Computed values

Ti4C2SnPb (P2/m) by HSE06 => formation enthalpy -0.7 eV per atom
orthorhombic Pb3CdSSe3 (No. 44), sheet, 1 layer by optB88-vdW (remark: doubtful: it includes the strain energy of another functional's geometry) => formation enthalpy -0.5 eV per atom